Simulation summary

According to DFT-PBE, tetragonal manganese gallium germanide Mn6GaGe in P4/mmm, No. 123 has a magnetic moment of 1.36 μ_B/atom.